Calculations on a (10-10)-oriented surface of ordered Sc₀.₅In₀.₅N (space group R-3m) (film thickness 3.8 Å) with PBEsol yield an E_vac − E_VBM of 4.44 eV.
With EAM (force field), we obtain for the (110) surface of W4Ag (space group I4/mmm) (9.1 Å film) a surface energy γ of 2.10 J m⁻².
With MACE-MPA-0 (machine-learned potential), we obtain for trilithium antimonide (Li₃Sb) (space group Pm-3m) a ΔH_f of -0.47 eV atom⁻¹.
With PBE, we obtain for TaNbN2 (space group C2) an average volume per atom of 10.9 Å3/atom.